Computed values

- Ni₁₂Fe₃Nb (111) [Im3̄m], slab: large: r²SCAN ΔE_C* (r2SCAN) 2.04 eV, ΔE_O* (r2SCAN) -1.30 eV, difference in adsorption energies (C minus O) at the r²SCAN level 3.35 eV
- InY₆Si₂ (101) [Immm]: r²SCAN work function 3.74 eV
- Ni₉ScLu₂ (112̄0) [R3m]: r²SCAN work function 4.03 eV
- GaNi₂Ba₂ [R3̄m]: r2SCAN+rVV10 (remark: the magnetic order is undecided) largest local moment 0.07 μB, μ_0M_s 0.08 T, spin polarization ratio at the Fermi energy (absolute value) 1 %
- GaSrGeH (011̄2) [P3m1]: r2SCAN+rVV10 (remark: may be polar) surface energy σ 1.05 J m⁻²
- B₁₆As₈P₇N (100) [I4̄]: r²SCAN surface energy σ 1.67 J m⁻²
- In2GeSe2 [P-3m1]: DD-RSH-CAM with spin-orbit coupling offset of the lowest direct gap above the band gap calculated with DD-RSH-CAM 0.00 eV
- Mn3Fe4 [I4/mmm], (001) surface: the study of adsorption in BEEF-vdW (on RPBE's structures) BEEF-vdW error estimate for E_ads(O) 0.25 eV